DFT results

Task: estimate the SCAN result for N2 Nb3 O3 (Cmc21).
Answer: density of states within about 0.4 eV of the Fermi level 0.256 states/eV per atom

Q: What does GGA-PBEsol give for Ag1 Al1 Mn2 (P4/mmm) (spins alternating (110) planes)?
A: The density of states within about 0.4 eV of the Fermi level is 1.091 states/eV per atom, the largest spin moment on one atom is 3.053 μB and the energy relative to the ferromagnetic start is 93.35 meV per Mn atom.

Task: estimate the r²SCAN+SOC result for Ti12In2TlSn (P-6m2).
Answer: density of states within about 0.4 eV of the Fermi level 1.039 states/eV per atom

Q: What does r²SCAN give for Mo2 N6 W1 Zr3 (P3m1) (at 15 GPa)?
A: The density of states within about 0.4 eV of the Fermi level is 0.401 states/eV per atom.

Q: What does r²SCAN give for Nb2TiVO8 (Cm) (-0.8% biaxial strain in the (001) plane)?
A: The density of states within about 0.4 eV of the Fermi level is 0.220 states/eV per atom, the spin polarisation near the Fermi level is 51.73 % and the largest spin moment on one atom is 1.339 μB.

Task: estimate the rev-vdW-DF2 result for S1 Si2 Sn1 (Cm) (at 1.5 GPa).
Answer: density of states within about 0.4 eV of the Fermi level 0.296 states/eV per atom

Task: estimate the PBE+D3(BJ) result for CoCuSb6 (Pmn21) (+1.5% uniaxial strain along [010]).
Answer: density of states within about 0.4 eV of the Fermi level 0.507 states/eV per atom, energy relative to the unstrained cell 0.695 meV/atom and uniaxial stress, positive in tension 0.716 GPa

Q: What does DFT-LDA give for Hf1 O8 Ti2 V1 (Cmmm) (-1.6% biaxial strain in the (010) plane) (remark: doubtful: the average over energy may be far from the value at the Fermi level itself, and can even change the other way)?
A: The density of states within about 0.4 eV of the Fermi level is 0.290 states/eV per atom and the spin polarisation near the Fermi level is 71.92 %.

Task: estimate the GGA-PBEsol result for Cu1 Ga1 Ni4 Se8 (F-43m) (+0.75% biaxial strain in the (110) plane).
Answer: density of states within about 0.4 eV of the Fermi level 0.585 states/eV per atom and energy relative to the unstrained cell 0.719 meV/atom

Q: What does r²SCAN+rVV10 give for Mo3 Nb1 S6 Se2 (Pm) (remark: doubtful)?
A: The density of states within about 0.4 eV of the Fermi level is 0.243 states/eV per atom.

Task: estimate the GGA-PBEsol result for L11 CoPt (R-3m) (spins alternating (0001) planes).
Answer: density of states within about 0.4 eV of the Fermi level 1.472 states/eV per atom, largest spin moment on one atom 1.743 μB and energy relative to the ferromagnetic start 80.54 meV per Co atom
Measurements on CoPt (CuAuI type, P4/mmm) find an ordered moment of 1.6 μB (for Co, ordered).

Task: estimate the r²SCAN result for Mo4AlC3 (P63/mmc).
Answer: density of states within about 0.4 eV of the Fermi level 0.616 states/eV per atom

Task: estimate the GGA-PBEsol result for Ge2 Pb5 Si5 (P3m1) (on the lattice of Sn5Ge2Si5).
Answer: density of states within about 0.4 eV of the Fermi level 0.382 states/eV per atom

Task: estimate the GGA-PBE result for Ba3 Fe2 O6 (I4/mmm).
Answer: density of states within about 0.4 eV of the Fermi level 0.272 states/eV per atom, spin polarisation near the Fermi level -54.27 % and largest spin moment on one atom 3.613 μB

Q: What does DFT-LDA give for N3 Ti2 Zr1 (C2/m) (C2/m order)?
A: The density of states within about 0.4 eV of the Fermi level is 0.422 states/eV per atom.

Task: estimate the DFT-LDA result for ordered ReS0.5Se1.5 (P3m1).
Answer: density of states within about 0.4 eV of the Fermi level 0.693 states/eV per atom